{"formula": "Sr2NF (strontium nitride fluoride)", "sg": "R-3m, no. 166", "xc": "DFT (r2SCAN)", "energy above hull [meV/atom]": 0.0, "cohesive energy [eV/atom]": 4.39, "density [g/cm³]": 4.59}
{"formula": "YAuGa", "sg": "Imm2, no. 44", "xc": "DFT (r2SCAN)", "permittivity at 633 nm (ε1)": -1.1, "permittivity at 633 nm (ε2)": 15}